Simulation summary

The reaction [C8H18O3P]* + Ru(tmm)(CO)3 → [C8H18O3P]Ru(tmm)(CO)2* + CO (Ru(tmm)(CO)3 = tricarbonyl(trimethylenemethane)ruthenium) at a full inhibitor layer of octylphosphonic acid (bound by OctPO3H2 + OH* → PC8H18O3* + H2O; 0.7 per nm²) on methylated amorphous SiO2 (a model of SiOCH), with 2.8 Si-CH3 and 1.4 OH per nm² (1.45 nm² cell, gas at 10 Pa) was studied in transition-state theory on rev-vdW-DF2//r2SCAN+rVV10 (remark: not checked against measurements; an unconfirmed saddle; one patch of a glass that a learned potential made; the separated products may be too high; the slab may have a lower form; with estimated vibrations), where its log10 of net reaction events per site per second at 150 °C, disregarding competing reactions equals -17.7, its log10 of net reaction events per site per second at 250 °C, disregarding competing reactions equals -14.4 and its log10 of net reaction events per site per second at 350 °C, disregarding competing reactions equals -12.2.